Computed values

- TiO2 in the amorphous state, reaction Ti-O + H2O → Ti-OH + H-O of one molecule with one Ti-O bond, attack on Ti bonded to 6 O, cleaving one typical 2.02 Å bond to O that links 3 Ti, at 101° and 138° to that bond: PBE0-D3(BJ) on r2SCAN+rVV10 geometries (remark: barely checked against measurements; a learned potential made the glass; other bonds change too; probably about 0.2 eV too low, to judge by coupled cluster on molecules; the search is unsure in glasses with a metal; the attacked bond doesn't fully break; a higher saddle may lie on the way) reaction barrier measured from the free molecule and the empty glass 1.58 eV
- gaseous SbOF3, name: trifluorooxoantimony: ωB97M-V without VV10//ωB97X-D3(BJ) (remark: not checked against measurements) rotationally averaged electronic polarisability in the static limit 5.93 Å3
- amorphous GeSe with one added Cu atom, net charge 0, mean of the cells: r2SCAN+rVV10 on r2SCAN geometries (remark: not checked against measurements; a learned potential made the glass; charge or spin leaves the guest in some cells; an electronic state is unsure) barrier for 10 Å migration out of its deepest site 0.89 eV
- amorphous HfO2 with 6.7 OH/nm², reaction O-H* + HfCp2Cl2 → O-Hf(C5H5)Cl2* + CpH (HfCp2Cl2 = dichlorobis(cyclopentadienyl)hafnium) at a full inhibitor layer of butanethiol (bound by BuSH + OH* → C4H9S* + H2O; 3.3 per nm²), 1.19 nm² supercell: optB88-vdW//r2SCAN+rVV10 (remark: not checked against measurements; a surface atom is drawn up, over an unknown barrier; one patch of a glass that a learned potential made) E(adsorbed products) − E(separated reactants) 0.01 eV, reaction energy from the separated reactants to the separated products 0.31 eV
- the gas-phase ion-pair formation e⁻ + HfCl4(thf) → HfCl4⁻ + THF⁺ + e⁻, thf: tetrahydrofuran: B2GP-PLYP-D3(BJ)//ωB97X-D3(BJ) (remark: not checked against measurements) thermochemical onset at 0 K 9.32 eV
- Ir(acac)3 adsorbed on Ir(111) precovered with 5.0 O per nm², 1.61 nm² cell, acac: acetylacetonate: rev-vdW-DF2 shortest C–Ir bond length between adsorbate and surface 2.13 Å, shortest O–Ir bond length between adsorbate and surface 2.15 Å, d_max(C-C) within the adsorbate 1.52 Å, longest intra-adsorbate Ir-O bond length 2.03 Å, longest intra-adsorbate C-O bond length 1.45 Å
- wurtzite GaN, Rh_{i}, most favourable atomic arrangement for each defect charge: DD-r2SCAN (remark: not checked against measurements) (0/−1) charge transition level above the VBM 2.85 eV, pressure coefficient of the (0/-1) transition level relative to the valence band maximum 10 meV/GPa, ∂(E_CBM − ε(0/-1))/∂P 27 meV/GPa
- the reaction Mo(N(CH3)2)4(g) + 3 CH3CH2OH(g) → Mo(s) + HN(CH3)2(g) + 3 CH3CHO(g) + 3/2 C2H2(g) + 3 HCN(g) + 17/2 H2(g): rev-vdW-DF2 (remark: this method missed its lab check, putting depositions too far uphill) electronic contribution to the reaction energy 11.72 eV, thermodynamic driving force as ΔG of reaction at 200 °C, each gas at 1 bar 0.80 eV, thermodynamic driving force as ΔG of reaction at 300 °C, each gas at 1 bar -1.00 eV, thermodynamic driving force as ΔG of reaction at 400 °C, each gas at 1 bar -2.82 eV
- Sc-alloyed GaN in the layered hexagonal phase (layers held flat, 25% Sc on cation sites, ordered in full columns along c), relaxed lattice, Ga36Sc12N48 simulation cell: r2SCAN+rVV10 effective coordination of Ga atoms 4.0, mean bond length at Ga sites 1.990 Å, effective coordination of Sc atoms 4.6, mean bond length at Sc sites 2.117 Å, effective coordination of N atoms 4.1, mean bond length at N sites 2.018 Å
- aqueous oxidation of the Si-Si bond of SiH2(OH)-SiH2PH2 (a cluster model of phosphorus-doped silicon) by H2O2, 3 additional explicit water molecules, 1 M etchant, stepwise oxidation: ωB97M-V/SMD//B3LYP-D4 (remark: this method missed its lab check) electronic part (gas phase) of the Gibbs activation barrier at 25 °C 6.3 kJ/mol, continuum solvation contribution to the Gibbs energy of activation at 25 °C 31.8 kJ/mol, ZPE contribution to ΔG‡ at 25 °C 1.9 kJ/mol, thermal contribution to the activation enthalpy (excluding zero-point energy) at 25 °C -0.7 kJ/mol, entropy correction (-TΔS) to the Gibbs activation energy at 25 °C 52.9 kJ/mol
- vacancy-compensated Mg-doped Pca2₁ HfO2, Mg on 3.12% of cation sites and vacancies on 1.56% of O sites, single-domain (111) epitaxial film at 0% in-plane biaxial strain, single Hf31MgO63 SQS, 1 ∥ long axis, 3 ∥ polarization defined relative to the fluorite phase: LDA (remark: not checked against measurements) C11 408 GPa, C22 404 GPa, C33 399 GPa, C23 137 GPa, C13 130 GPa, C12 162 GPa
- dissociation of adsorbed N2H4 into adsorbed NH2NH and H on Cu(111): RPBE//rev-vdW-DF2 barrier height from the adsorbed reactant to the transition state 1.52 eV, transition-state energy referenced to the vapor-phase reactant 1.32 eV
- (2×1)-reconstructed Si0.5Ge0.5(100) surface with each dimer atom capped by a single H, band of the bend of GeH bonded to three Si (2 modes per cell), cell area 1.2 nm²: r2SCAN+rVV10 (remark: one random arrangement of the alloy) ω_harm (intensity-weighted mean) 571 cm^-1, harmonic wavenumber after deuteration (H → D) 408 cm^-1
- clean NiAl(110) surface, Mo atom (in C5MoO5; bonded to 5 C, and to 2 Ni and 2 Al of the surface) of reacted Mo(CO)6 (split into C5MoO5 (on Al and Ni) and CO (on Ni)), at a coverage of 1.08/nm²: r2SCAN ΔSCF on r2SCAN+rVV10 geometries (remark: not checked against measurements; other products may be lower; less sure for a transition metal in a compound) vacuum-referenced Mo 3d5/2 binding-energy shift from Mo bonded to 6 C in gas-phase molybdenum hexacarbonyl (using the adsorbate-free surface's work function) -1.77 eV, initial-state part of the Mo 3d5/2 shift (relative to Mo bonded to 6 C in gaseous hexacarbonylmolybdenum, after adding the adsorbate-free surface's work function) 0.41 eV, final-state (screening) part of the Mo 3d5/2 shift (relative to Mo bonded to 6 C in gaseous hexacarbonylmolybdenum, after adding the adsorbate-free surface's work function) -2.18 eV
- amorphous Al2O3 with 7.2 OH/nm², reaction RuCp2 → Ru(C5H5)* + C5H5* (RuCp2 = bis(cyclopentadienyl)ruthenium), surface cell area 1.11 nm², p = 10 Pa: transition-state theory on optB88-vdW//r2SCAN+rVV10 (remark: r2SCAN+rVV10 missed its lab check on sticking probabilities; a higher saddle may lie on the way; one patch of a glass that a learned potential made; the product can fall back, so it assumes a further step that takes 1 s; the saddle covers only part of the step; the saddle may be that of another motion; the slab has a lower form; with estimated vibrations) log10(net TOF / s⁻¹) at 150 °C, without competing reactions -34.3, log10(net TOF / s⁻¹) at 250 °C, without competing reactions -30.4, log10(net TOF / s⁻¹) at 350 °C, without competing reactions -27.7, log10(net TOF / s⁻¹) at 450 °C, without competing reactions -25.7
- Ag on Pd's site in free-standing monolayer PdSe2 (pentagonal): r2SCAN+rVV10 (remark: a lower bound, as the guest's own compounds aren't counted; not checked against measurements) E^f(q = 0) at the Se-rich limit, Ag chemical potential set by bulk fcc Ag 0.71 eV, E^f(q = 0) at the Pd-rich limit, Ag chemical potential set by bulk fcc Ag 1.22 eV
- the reaction CH3OH* → CH3* + OH* on Co/Si-terminated CoSi(100): rev-vdW-DF2 (remark: not checked against measurements) ΔrE for separately adsorbed species -1.03 eV
- pristine W(110), reaction [C5H7O2]* + HfCp(OMe)3 → OMe* + [C5H7O2]Hf(C5H5)(OMe)2* (HfCp(OMe)3 = (cyclopentadienyl)trimethoxohafnium) at a full inhibitor layer of acetylacetone (enol) (bound by Hacac → C5H7O2* + ½ H2; 2.7 per nm²), 1.48 nm² supercell: r2SCAN+rVV10 d_short(Hf-O) of the reacting pairs at the TS 2.22 Å, longer reacting Hf–O bond distance at the saddle point 2.71 Å, TS bond length of the reacting O–W pair 2.10 Å
- 4H-SiC, nearest-neighbor F_{C}–N_{i} pair, 4H polytype, charge +1, spin 1/2, on the hexagonal site of C, about Cs symmetry, nucleus: Si with 3 C at 1.85 to 1.89 Å and 1 N at 1.86 Å, 1.86 Å from the atom with the most spin, mean of 2 alike: DD-PBE0 on HSE06 geometries (remark: a lower, rearranged state exists; the isotropic part lacks core polarization) ²⁹Si Fermi contact term 0.91 MHz, anisotropic ²⁹Si hyperfine constant b (A∥ = a + 2b) -0.74 MHz
- chromium–lead neutral-atom pair in isolation, most stable electronic state found within the spin-unrestricted approach: scalar-relativistic MP2 (remark: unlike r2SCAN's) N↑ − N↓ at 1.2 Å separation 0.00, N↑ − N↓ at 1.3 Å separation 0.00, N↑ − N↓ at 1.4 Å separation 0.00, N↑ − N↓ at 2.2 Å separation 8, N↑ − N↓ at 2.4 Å separation 8
- beta-Si3N4, nearest-neighbor Ge_{Si}–O_{N} pair, charge 0, spin 1/2, on the N site with 3 Si at a mean 1.73 Å, about Cs symmetry, nucleus: N with 3 Si at 1.74 Å, 3.76 Å from the atom with the most spin: HSE06 (remark: this charge is never the stable one) isotropic ¹⁴N hfcc 1.35 MHz, ¹⁴N dipolar HFCC A_dip (A∥ = A_iso + 2A_dip) 0.70 MHz, CQ(¹⁴N) -2.39 MHz, EFG asymmetry parameter η 0.06, Voronoi spin population of the atom 0.021 electrons, site-projected net spin of s character (PAW sphere) 0.001 electrons
- titanium silicide (TiSi2) (#70), S bound to the Ti vacancy, S with 4 Ti and 6 Si neighbors, one Si leaving its site to form the antisite Si_Ti: RPBE on rescaled r2SCAN geometries (remark: not checked against measurements) ZPE-uncorrected E_bind(S_i–vacancy) with attraction taken as positive 2.29 eV, energy released when the vacancy captures an interstitial S atom (positive if exothermic, with r²SCAN zero-point correction) 2.29 eV
- SiO2, recoiling Si atom, α-quartz structure, bonded to 4 O, 180-atom cell at 0 K, kicked along [-0.76 1 -0.24 0.7], 9° from pointing at a bonded neighbour, on a line that passes 0.2 Å from the O atom 1.6 Å ahead, one trajectory after a recoil of 29.7 eV: HSE06 on r2SCAN geometries (remark: not checked against measurements) E_stored (relaxed defect configuration) 9.42 eV
- cation-codoped polar orthorhombic ZrO2 containing Sc (6.25% of cation sites) and Ta (6.25% of cation sites), zero stress, single Zr28Sc2Ta2O64 SQS, homogeneous polarization switching via Pbcm, O ions crossing the cation planes: HSE06 on r2SCAN+rVV10 geometries theoretical band-gap energy (at the transition state) 5.2 eV